W2Mo2SeSTe6 (Cm)
functional: SCAN
remark: doubtful: it includes the strain energy of another functional's geometry
ΔH_mix relative to WMoSTe3 (Imm2) and WMoSeTe3 (Imm2): 0.231 meV per atom